Within HSE06 on r2SCAN geometries, a Ga atom (bonded to 4 O at 1.78 to 1.97 Å) in amorphous InGaZnO4 with a low mass density of 4.75 g cm⁻³ (no defects, quench #1) (remark: such values missed their lab check; a learned potential made the glass) is found to have a quadrupole coupling C_Q of ⁷¹Ga of 28.2 MHz.